First-principles data

clean RuAl(110) slab, Cl atom (in Cl3OW; bonded to W, and to Ru of the surface) of reacted WOCl4 (split into Cl3OW (on Al and Ru) and Cl (on Al and Ru)), adsorbed at a surface density of 1.00 × 10¹⁴ per cm² by PBEsol ΔSCF on r2SCAN+rVV10 geometries (remark: not checked against measurements; other products may be lower) → ΔBE(Cl 2p3/2) vs. Cl bonded to W in WOCl4(g) (adsorbate-free surface work function Φ added) -2.01 eV
clean MgO(100) slab, Cl atom (bonded to Al) of intact adsorbed AlCl3, adsorbed at a surface density of 0.71 × 10¹⁴ per cm² by HSE06 ΔSCF on r2SCAN+rVV10 geometries (remark: not checked against measurements) → Cl 2p3/2 core-level shift (CLS) from the line of Cl bound to Al in gas-phase AlCl3 -2.71 eV
bare Si(100) p(2×2) surface with tilted dimers, Cl atom (bonded to Al, and to Si of the surface; one of 2 alike) of intact adsorbed AlCl3, adsorbed at a surface density of 0.85 × 10¹⁴ per cm² by r2SCAN ΔSCF on r2SCAN+rVV10 geometries (remark: not checked against measurements) → Cl 2p3/2 core-level shift (CLS) from the line of Cl bound to Al in gas-phase AlCl3 -1.55 eV, initial-state part of BE(Cl 2p3/2) − BE(2p3/2 of Al-bonded Cl in AlCl3 gas) 1.02 eV, final-state contribution to the Cl 2p3/2 core-level shift relative to Cl bonded to Al in gas-phase AlCl3 -2.57 eV
TMS-functionalized α-cristobalite SiO2(101) with 2.4 O-TMS and 2.4 OH per nm², Cl atom (bonded to Ta; Cl-Ta 2.32 Å; one of 4 alike) of intact adsorbed TaCl5, adsorbed at a surface density of 0.61 × 10¹⁴ per cm² by PBEsol ΔSCF on r2SCAN+rVV10 geometries (remark: not checked against measurements; one of several forms of this termination) → Cl 2p3/2 core-level binding energy shift ΔE_B referenced to Cl in the 2.27 Å Cl–Ta bond of the free TaCl5 molecule -2.34 eV
clean Mo(110), Cl atom (bonded to Si) of intact adsorbed Si(nPr)Cl3, adsorbed at a surface density of 0.89 × 10¹⁴ per cm² by PBEsol ΔSCF on r2SCAN+rVV10 geometries (remark: not checked against measurements; at best metastable, as a reacted form is lower; the hole is probably overscreened in this small cell; a charge-transfer final state, so the main line may lie higher) → core-level Cl 2p3/2 binding-energy shift (relative to Cl bonded to Si in gaseous Si(nPr)Cl3, after adding the adsorbate-free surface's work function) -0.76 eV
bare α-Al2O3(0001), Cl atom (in Cl3Si; bonded to Si, and to Al of the surface) of reacted SiCl4 (split into Cl3Si (on Al and O) and Cl (on Al)), coverage 0.73 per nm² by PBEsol ΔSCF on r2SCAN+rVV10 geometries (remark: not checked against measurements; other products may be lower) → Cl 2p3/2 core-level shift (CLS) from the line of Cl bound to Si in gas-phase SiCl4 -0.88 eV
Ir(111) with a quarter monolayer of O adsorbed at fcc hollows in a (2×2) pattern, Cl atom (in Cl4Ta; bonded to Ta, and to Ir of the surface; Cl-Ta 2.79 Å, Cl-surface Ir 2.37 Å) of reacted TaCl5 (split into Cl4Ta (on Ir and O) and Cl (on Ir)), adsorbed at a surface density of 0.98 × 10¹⁴ per cm² by PBEsol ΔSCF on r2SCAN+rVV10 geometries (remark: not checked against measurements; other products may be lower) → shift in chlorine 2p3/2 binding energy, referred to the vacuum level by adding the adsorbate-free surface's work function, from the average for nonequivalent Ta-bonded Cl atoms in TaCl5 vapor -2.50 eV
clean β-Si3N4(0001) surface, Cl atom (bonded to Si of the surface) of reacted SiMe3Cl (split into C3H8Si (on N and Si), H (on N) and Cl (on Si)), adsorbed at a surface density of 0.67 × 10¹⁴ per cm² by HSE06 ΔSCF on r2SCAN+rVV10 geometries (remark: not checked against measurements; the surface is metastable, as it has a lower form; other products may be lower) → shift in chlorine 2p3/2 binding energy from that of chlorine bonded to silicon in trimethylchlorosilane (TMCS) vapor -0.56 eV